Calculated properties

rev-vdW-DF2 run on α-cristobalite SiO2(101) with 2.4 OSiMe3 and 2.4 OH per nm², band of the O-H stretch of OH bonded to Si (3 modes per cell), 1.6 nm² cell (remark: one of several forms of this termination) finished: d_avg of the bonds involved in the stretching mode = 0.974 angstrom
r²SCAN+rVV10 run on otherwise hydrogen-saturated 2×1 silicon (001) surface, band of the Si-H stretch of SiH2 bonded to two Si (the higher in wavenumber of 2 such; one mode per cell) at the reacting site before the step Cl* + H* → HCl(g) (with one atom from each of two neighbouring top atoms that aren't dimerised (SiH-Cl and SiH-H); each site atom also has an outer H), cell area 2.4 nm² finished: d_avg of the bonds involved in the stretching mode = 1.482 angstrom, longitudinal Cartesian force constant between the bonded atoms = 16.8 eV/Å²